trigonal K$_2$H$_2$I$_3$Br (P3m1); DFT (r2SCAN); density 2.580 g/cm³; mean distance to the nearest neighbour 2.234 Å; lattice constant a 5.370 Å; lattice constant c 13.94 Å; mean distance from Br to its nearest neighbour 1.642 Å; mean distance from I to its nearest neighbour 1.930 Å